Simulation summary

Ca₅PdZn₄ (space group P4/mmm)
functional: DFT (r2SCAN)
bulk elastic modulus: 41 GPa

SrZn₃Ga₂ (space group C2/m)
functional: DFT (r2SCAN)
maximum ρλ over the transport axes: 23.7 ×10⁻¹⁶ Ω m²

ScAg₂Au (space group I4̄m2)
functional: DFT (r2SCAN)
spectral extent of optical hyperbolicity: 0.00 eV
average interband ε₂ between 800 and 2500 nm: 34

V6FeCo (space group P4/mmm)
functional: DFT (r2SCAN)
total magnetic moment per atom: 0.10 μB per atom

Fr₂Au₂S₃ (space group C2/c)
functional: r2SCAN+rVV10
hull distance: 0.0 meV/atom
theoretical density: 7.04 g/cm^3
E_form (SOC): -0.745 eV/atom

VWCo₆ (space group P6̄m2)
functional: DFT (r2SCAN)
remark: metallic, and in good metals electrons carry most of the heat
Pugh ratio (K/G): 1.82
longitudinal speed of sound: 6.37 km/s
transverse wave speed c_T: 3.59 km/s
average sound speed v_avg: 3.99 km/s
characteristic Debye temperature Θ: 533 K
κ_min: 1.5 W/m·K

Ra₂CdSb₂ (space group Ibam)
functional: r2SCAN+rVV10
magnitude of the Sb quadrupole coupling constant: 196 MHz
highest ν_NQR(Sb): 57.7 MHz

VS3O9 (space group Cc)
functional: r2SCAN+U
E(VB) − E(VB−1) in the spin channel of the valence-band maximum: 0.01 eV

SrYPd₂P₂ (space group P3̄m1)
functional: DFT (r2SCAN)
real part of the relative permittivity at 633 nm: -0.04
ε″(633 nm): 16

ScNbIr₂Sb₂ (space group Pmn2₁)
functional: DFT (r2SCAN)
magnitude of the Nb quadrupole coupling constant: 8.38 MHz
highest ν_NQR(Nb): 1.33 MHz

Ta2FeIr9 (space group P4/mmm)
functional: DFT (r2SCAN)
density of electronic states at ε_F: 0.53 per eV per atom

Zr₅PtGa₂ (space group I4/mcm)
functional: DFT (r2SCAN)
electronic density of states N(E_F) with SO coupling: 0.95 per eV per atom